First-principles data

Formula & Symmetry & Theory & Remark & Energy of mixing from MgSe and CaSe in the F-43m structure [meV/atom] \\
\hline
calcium magnesium selenide (Ca2MgSe3) & Cc, monoclinic & r2SCANh & doubtful: it includes the strain energy of another functional's geometry & 17.02 \\